Crystal; Space group; Case; Method; Remark; Result; lab value
HZO; Pc; -; DFT-PBE; -; harmonic average of the effective mass of holes over crystal directions 1.836 m_e; -
In₂N₅Sc₂Y; R3m; +3% biaxial strain in the (0001) plane, other dimensions held; DFT-PBE; -; "harmonic average of the effective mass of holes over crystal directions 0.594 m_e; strain energy per atom 28.70 meV per atom; average in-plane normal stress (+ tensile, − compressive) 11.46 GPa"; -
Mg₃S₅Zn₂; Immm; -1% uniaxial strain along [010]; DFT-PBEsol; doubtful; harmonic average of the effective mass of holes over crystal directions 0.532 m_e; -
CaHfO₆PbZr; F4̄3m; -; DFT-PBEsol; doubtful; harmonic average of the effective mass of holes over crystal directions 1.472 m_e; -
aluminum arsenide; -; +1.5% uniaxial strain along [111], other dimensions held; WC; -; harmonic average of the effective mass of holes over crystal directions 0.223 m_e; -
AlGaO₃; Cm; +1% biaxial strain in the (100) plane; DFT-PBEsol; -; "harmonic average of the effective mass of holes over crystal directions 3.422 m_e; strain energy per atom 1.531 meV per atom; average in-plane normal stress (+ tensile, − compressive) 2.627 GPa"; -
HfO₈Zr₃; P4̄m2; +1.6% biaxial strain in the (001) plane; DFT-PBE; doubtful; harmonic average of the effective mass of holes over crystal directions 1.428 m_e; -
InAlPAs; Pmm2; -; DFT-PBEsol; -; harmonic average of the effective mass of holes over crystal directions 0.180 m_e; -
B4 magnesium selenide; -; -; WC; -; harmonic average of the effective mass of holes over crystal directions 0.522 m_e; -
AlGa₂In₂P₅; R3m; -; r²SCAN+rVV10; -; harmonic average of the effective mass of holes over crystal directions 0.280 m_e; -
B₇GaN₈; Imm2; at 1 GPa; rev-vdW-DF2; -; harmonic average of the effective mass of holes over crystal directions 0.809 m_e; -
Al₄SSe₃; P3m1; -; PBE+D3(BJ); -; "harmonic average of the effective mass of holes over crystal directions 0.467 m_e; polycrystalline shear modulus in the Voigt-Reuss-Hill approximation 18.77 GPa; Young's modulus E in the Hill approximation 46.97 GPa; C11 96.76 GPa; C12 25.72 GPa"; -
Mo₃S₄Te₄W; Pm; +3% biaxial strain in the (001) plane; rev-vdW-DF2; -; "harmonic average of the effective mass of holes over crystal directions 0.915 m_e; strain energy per atom 22.38 meV per atom; average in-plane normal stress (+ tensile, − compressive) 5.342 GPa"; -
AlGaInN₃; Cm; +2.4% biaxial strain in the (010) plane; revPBE; -; harmonic average of the effective mass of holes over crystal directions 0.414 m_e; -
tin carbide; P6₃mc; +2% biaxial strain in the (0001) plane; DFT (LDA); -; harmonic average of the effective mass of holes over crystal directions 0.197 m_e; -
CdTe₄Zn₃; P3m1; -1.2% biaxial strain in the (0001) plane; DFT (LDA); -; harmonic average of the effective mass of holes over crystal directions 0.212 m_e; -
GeSSn₄Te₄; R3m; +3% biaxial strain in the (11-20) plane; DFT-PBE; doubtful: the gap is so narrow that the bands may be inverted; harmonic average of the effective mass of holes over crystal directions 0.104 m_e; -
Hf₃N₈Si₃; Pm; -; DFT-PBEsol; doubtful; harmonic average of the effective mass of holes over crystal directions 1.438 m_e; -
CuAu-ordered AlAs₂In; -; +1.6% uniaxial strain along [110], other dimensions held; PBEsol+D3; -; "harmonic average of the effective mass of holes over crystal directions 0.110 m_e; strain energy per atom 1.847 meV per atom; uniaxial stress (+ tensile, − compressive) 1.515 GPa"; -
MoS₂Se₂W; P3m1; at 1 GPa; GFN1-xTB (tight binding); -; harmonic average of the effective mass of holes over crystal directions 0.625 m_e; -
β-silicon carbide; -; -; optB88-vdW; -; harmonic average of the effective mass of holes over crystal directions 0.508 m_e; hole mass = 0.45 m_e (3C)
platinum disulfide; -; 2D slab, +1% biaxial strain in its plane; GFN1-xTB (tight binding); -; "harmonic average of the effective mass of holes over crystal directions 1.774 m_e; strain energy per atom 1.913 meV per atom; mean in-plane 2D stress (positive = tensile) 0.784 N/m"; -
MoTe₄W; Pmmn; -1.5% uniaxial strain along [001]; DFT (LDA); doubtful; harmonic average of the effective mass of holes over crystal directions 1.347 m_e; -
CsRbCd2F6; Fm-3m; +1% uniaxial strain along [111]; mBJ; doubtful; harmonic average of the effective mass of holes over crystal directions 1.245 m_e; -